First-principles data

We ran r²SCAN on a complex of an Al-for-Si substitution and a S-for-O substitution in alpha-quartz silicon(IV) oxide [P3221] (charge -1) (remark: such values missed their lab check) and found that its initial-state O 1s ΔBE referenced to the defect-free host (1 atom, distance to defect center 2.2 Å, algebraic minimum over 2 nonequivalent sites at that distance) is -2.09 eV, its initial-state O 1s core-level shift (CLS, binding-energy scale) from pristine bulk for one atom in the shell 2.2 Å from the defect center, higher in value of the shell's 2 site classes is -2.01 eV, its O 1s initial-state CLS (binding-energy scale, perfect-crystal reference) of one atom at a distance of 2.4 Å from the defect centre is -1.94 eV, its Si 2p initial-state CLS (binding-energy scale, perfect-crystal reference) of one atom at a distance of 2.6 Å from the defect centre is -1.13 eV, its Si 2p initial-state CLS (binding-energy scale, perfect-crystal reference) of one atom at a distance of 3.1 Å from the defect centre is -1.23 eV and its O 1s initial-state CLS (binding-energy scale, perfect-crystal reference) of one atom at a distance of 3.2 Å from the defect centre is -0.91 eV.